{"formula": "Br1 Cl3 Na4", "sg": "Pm-3m", "xc": "DFT (PBE)", "theoretical smallest direct gap [eV]": 4.732}
{"formula": "F7 K1 Mn3", "sg": "Imma", "xc": "PBE+U", "lattice constant a [Å]": 7.447, "lattice constant b [Å]": 11.26, "lattice constant c [Å]": 7.731}
{"formula": "S1 Sb2 Te2", "sg": "R3m", "case": "(0001) biaxial strain, ε∥ = +2.25%, ε⊥ = 0", "xc": "HSE06@PBE", "theoretical band gap [eV]": 0.67}
{"formula": "Mo1 S8 V1 W2", "sg": "Pmm2", "xc": "PBE+D3(BJ)", "density of states within about 0.4 eV of the Fermi level [states/eV per atom]": 0.243}
{"formula": "Mo1 O6 W1", "sg": "P4/mmm", "xc": "PET-MAD-S 1.6 (machine-learned potential)", "volume [Å³/atom]": 13.6}
{"formula": "Co2 Si2 Zr1", "sg": "I4/mmm", "xc": "DFT (PBE)", "density of states at the Fermi level [states/eV per atom]": 0.466}
{"formula": "CoI2", "sg": "C2/m", "measured": "CoI2 (alpha, P-3m1): density 5.584 g/cm³ (298 K)", "xc": "rVV10", "remark": "doubtful: the cell's symmetry or starting geometry may have kept it from a lower structure", "lattice constant a [Å]": 14.13, "lattice constant b [Å]": 3.893, "lattice constant c [Å]": 6.987, "density [g/cm³]": 6.070, "mean distance to the nearest neighbour [Å]": 2.677, "β of the conventional cell [°]": 117.1}
{"formula": "Al8 S2 Se3 Te3", "sg": "P3m1", "case": "fixed Ga8Te3Se3S2 cell", "xc": "HSE06@PBE", "theoretical smallest direct gap [eV]": 1.766}
{"formula": "rock salt TiN", "measured": "formation enthalpy -336 kJ/mol (NaCl type, 298 K)", "xc": "optB86b-vdW", "remark": "doubtful: it includes the strain energy of another functional's geometry", "energy of formation [eV/atom]": -1.98}
{"formula": "Mg2 O5 Zn3", "sg": "Imm2", "case": "+1.2% (010) biaxial strain", "xc": "MACE-MPA-0 (machine-learned potential)", "energy relative to the unstrained cell [meV/atom]": 2.384, "mean in-plane stress, positive in tension [GPa]": 2.556}
{"formula": "Na1 Sb1 Se1 Te1", "case": "sheet, uniaxially strained by +2.4% along a shortest lattice vector, transverse dimensions unchanged", "xc": "DFT (PBEsol)", "hole mass (harmonic mean over directions) [m_e]": 0.107, "energy relative to the unstrained cell [meV/atom]": 3.227, "uniaxial stress, positive in tension [N/m]": 2.018}
{"formula": "Nb3 S5 Se1", "case": "sheet", "xc": "PET-OMAD-S (machine-learned potential)", "energy of formation [eV/atom]": -1.07}
{"formula": "Hg1 S1", "sg": "Cmcm", "case": "fixed PbS cell", "xc": "vdW-DF2", "remark": "doubtful", "density of states within about 0.2 eV of the Fermi level [states/eV per atom]": 0.163}
{"formula": "FeCoPdRh", "sg": "Pmmm", "xc": "DFT (PBEsol)", "density [g/cm³]": 10.56, "mean distance to the nearest neighbour [Å]": 2.604, "lattice constant a [Å]": 3.612, "lattice constant b [Å]": 3.751, "lattice constant c [Å]": 3.760, "mean distance from the Rh site to its 12 nearest neighbours [Å]": 2.622}
{"formula": "Mg5S4Se", "sg": "R3m", "xc": "DFT-LDA", "hole mass (harmonic mean over directions) [m_e]": 0.688}
{"formula": "Ba1 Cd1 Pt1", "sg": "P-6m2", "xc": "MACE-MPA-0 (machine-learned potential)", "shear modulus (Hill average) [GPa]": 12.50, "Young's modulus (Hill average) [GPa]": 34.37, "elastic constant C11 [GPa]": 73.21, "elastic constant C12 [GPa]": 62.84, "elastic constant C13 [GPa]": 25.59, "elastic constant C33 [GPa]": 57.05}